Computed values

When NiRh₃Ca₂ [R3̄m] is calculated with optB88-vdW, the electronic DOS in a window of about ±0.2 eV centered on the Fermi energy is 0.887 states/eV per atom.